At the PBE level, a neutral Sc-on-Au antisite in Sc2AuGaTe5 (P3m1) (36-atom cell, from the pure elements) (remark: doubtful: it includes the strain energy of another functional's geometry) shows a ΔE_f of -3.21 eV.

According to PBEsol, a neutral vacant nitrogen site (next to 3 Ge and 1 Mg) in MgGeN2 (#156) (36-atom cell, from the pure elements) has a ΔE_f of 2.63 eV.

According to r²SCAN, KRb3Na4Te4 (P-43m) has an electron band mass of 0.28 m_e.

According to PBE, a neutral vacant tantalum site (4-fold site) in tantalum carbide (Ta8C5) (#166) (26-atom cell) has a density of states within about 0.4 eV of the Fermi energy of 0.442 states/eV per atom.

According to PBEsol, a (11-20)-oriented surface of indium gallium sulfide (InGaS3) (#161) (6.4 Å film) has an avg. NN distance r_NN of 2.351 Å, an extent of the slab's atomic coordinates along the surface normal of 5.524 Å and a min. internuclear distance of 2.248 Å.

According to revPBE+U, chalcopyrite CuGaS2(110) (#122) (3.8 Å film) (remark: doubtful: it includes the strain energy of another functional's geometry) has a surface energy γ of 0.23 J m-2.

According to LDA, a sheet of TiSTe (#156) (3 layers) has a density of states within about 0.2 eV of the Fermi energy of 0.455 states/eV per atom.

According to PBE, the neutral niobium self-interstitial in NbSi2C3 (#156) (24-atom cell) has a density of states within about 0.4 eV of the Fermi energy of 0.256 states/eV per atom.

At the PBEsol level, rock-salt ScBi(001) (#225) (15.0 Å film) shows a density of states within about 0.2 eV of the Fermi energy of 0.196 states/eV per atom.

According to AM05, K2PdCl6 (Fm-3m) has a calculated widest DOS gap near the Fermi level E_F of 0.990 eV and a calculated energy separation between the highest filled and lowest empty states of 0.990 eV.

According to PBE, ScAlO3 (R3c) has a ΔH_f of -3.20 eV/atom.

At the PBEsol level, Si5C(100) (#44) (3.5 Å film) shows an electron affinity of 4.37 eV.